Simulation summary

With PBE+U, we obtain for Mn3B2TiO8 (Pmc2_1) a net spin moment of 0.4 Bohr magnetons per atom.